| formula | functional | mean on-site force constant Φii of Cr [N/m] |
|---|---|---|
| δ-Cr | DFT (r2SCAN) | 209 |